DFT results

RhSb₂ (P2₁/c), (010) slab | r²SCAN | WF: 4.68 eV
Cu2SnSeS2 (Cc) | the study of doping limits (r²SCAN, against HSE06's band edges) | p-type Fermi level limit above E_v: -0.45 eV | n-type pinning energy below the CBM: -0.263 eV
Ga₄Sb₃N (P4̄3m) | r²SCAN | bulk modulus B_0: 66 GPa
Fe5B2P (I4/mcm) | r²SCAN | formation energy from the elements: -0.30 eV per atom